{"compound": "a-SiO₂ carrying 1.4 free OH nm⁻²", "system": "top Si atom (originally bonded to 4 O) carrying 3 OCH3 (the surface has 3 H on its O atoms), 1.45 nm² slab cell", "method": "r2SCAN+rVV10", "remark": "a state may be metastable; another bridge of the slab opens too; one patch of a glass that a learned potential made; the site is in a strained three-membered ring; the surface is metastable, as it has a lower form", "atoms-in-molecules (AIM) Bader charge of Si [e]": 3.34, "total Bader charge of the ligands [e]": -2.46, "outward displacement of the Si atom [Å]": 1.89, "shortest silicon–surface bond length [Å]": 1.62, "residual coordination number of the Si atom to the surface": 1}